DFT results

Zr2I3Cl (space group P21/m) | r2SCAN+rVV10 | volumetric mass density: 5.56 g/cm³ | energy relative to competing phases: 51 meV per atom | E_coh: 4.18 eV per atom
Ba₂Mg₃PtZn₄ (space group No. 25) | DFT (r2SCAN) | volumetric mass density: 5.58 g/cm³ | energy relative to competing phases: 62 meV per atom | E_coh: 2.40 eV per atom | density of states at the Fermi level: 0.59 per eV per atom
Mg₅S₄F₂ (space group No. 115) | DFT (PBE) | volumetric mass density: 2.66 g/cm³ | E_coh: 3.97 eV per atom
SrBiO2Cl (space group P21/m), no spin | r2SCAN+rVV10 | volumetric mass density: 5.63 g/cm³ | E_coh: 4.57 eV per atom
Na₂FeNbO₆ (space group No. 14) | DFT (PBE) | volumetric mass density: 4.44 g/cm³ | energy relative to competing phases: 91 meV per atom | E_coh: 5.12 eV per atom | density of states at the Fermi level: 0.05 per eV per atom
Li₃Ni₂O₂F₃ (space group No. 139) | r2SCAN+U | volumetric mass density: 4.37 g/cm³ | energy relative to competing phases: 42 meV per atom
inverse spinel copper ferrite (space group No. 74) | r2SCAN+rVV10 | volumetric mass density: 5.48 g/cm³ | energy relative to competing phases: 29 meV per atom | E_coh: 5.06 eV per atom [observed: CuFe2O4 (phase not stated): density = 5.42 g/cm³ (X-ray density)]
ErRuSn (space group No. 189) | DFT (PBE) | volumetric mass density: 10.31 g/cm³ | energy relative to competing phases: 11 meV per atom | density of states at the Fermi level: 0.84 per eV per atom
LiRu₄ZnP₄ (space group No. 123) | DFT (r2SCAN) | volumetric mass density: 6.86 g/cm³ | E_coh: 4.78 eV per atom | density of states at the Fermi level: 0.482 per eV per atom
Mg₂ZrI₆ (space group No. 11) | r2SCAN+rVV10 | volumetric mass density: 4.96 g/cm³ | energy relative to competing phases: 24 meV per atom | E_coh: 3.18 eV per atom
CoMoO(PO₄) (space group No. 15) | r2SCAN+U | volumetric mass density: 4.68 g/cm³ | energy relative to competing phases: 9 meV per atom
NaSr₂BrO₆ (space group No. 12) | DFT (r2SCAN) | volumetric mass density: 4.98 g/cm³ | E_coh: 3.86 eV per atom
vanadium monoxide (VO) (space group No. 8) | r2SCAN+U | volumetric mass density: 5.53 g/cm³ | energy relative to competing phases: 31 meV per atom [observed: VO (rock-salt, Fm-3m): density = 5.55 g/cm³ (298 K, highly defective lattice with vacancies, pyknometry)]
Li₃SiBO₅ (space group No. 4) | DFT (r2SCAN) | volumetric mass density: 2.72 g/cm³ | energy relative to competing phases: 39 meV per atom | E_coh: 5.61 eV per atom
Li₂NiPtO₄ (space group No. 10) | r2SCAN+U | volumetric mass density: 7.37 g/cm³ | energy relative to competing phases: 25 meV per atom
Tl₂MoBr₄ (space group No. 123) | r2SCAN+U | volumetric mass density: 5.45 g/cm³ | energy relative to competing phases: 35 meV per atom